With DFT-PBEsol, we obtain for MnFe2Pd4Co5 (Pmm2) an average DOS within approximately ±0.4 eV of the Fermi level of 0.991 states/eV per atom, a degree of spin polarisation around E<sub>F</sub> of -41.39 % and a maximum local spin moment of 3.545 μ_B.

With SCAN, we obtain for orthorhombic RuCuAl<sub>2</sub> (Cmmm, orthorhombic) (-1.5% biaxial strain in (100), no Poisson relaxation) an average DOS within approximately ±0.4 eV of the Fermi level of 0.281 states/eV per atom.

With DFT-PBEsol, we obtain for monoclinic MnFe<sub>2</sub> (C2/m, monoclinic) (-2.25% axial strain in the [100] direction) (remark: doubtful) an average DOS within approximately ±0.4 eV of the Fermi level of 1.195 states/eV per atom, a maximum local spin moment of 1.304 μ_B, a strain-induced change in total energy of 6.678 meV/atom and a σ (uniaxial, tension positive) of -8.976 GPa.

Calculations on trigonal RuNi<sub>7</sub>Si<sub>4</sub> (P-3m1, trigonal) (at 5 GPa) with DFT-PBE yield an average DOS within approximately ±0.4 eV of the Fermi level of 0.531 states/eV per atom.

With DFT-PBE, we obtain for monoclinic Nb<sub>3</sub>W<sub>3</sub>C<sub>2</sub>N<sub>4</sub> (Cm, monoclinic) (+2.25% isotropic strain within the (001) plane) an average DOS within approximately ±0.4 eV of the Fermi level of 0.202 states/eV per atom, a strain-induced change in total energy of 21.20 meV/atom and an average of the two in-plane principal stresses (tension taken as positive) of 13.91 GPa.

Calculations on hexagonal Na<sub>2</sub>OsSe<sub>4</sub> (P-62m, hexagonal) with AM05 yield an average DOS within approximately ±0.4 eV of the Fermi level of 0.651 states/eV per atom.

With revPBE, we obtain for tetragonal Nb<sub>2</sub>CN (P4/mmm, tetragonal) (remark: doubtful) an average DOS within approximately ±0.4 eV of the Fermi level of 0.471 states/eV per atom.

Calculations on trigonal NbTiAl<sub>10</sub> (P312, trigonal) with DFT-PBE yield an average DOS within approximately ±0.4 eV of the Fermi level of 0.618 states/eV per atom.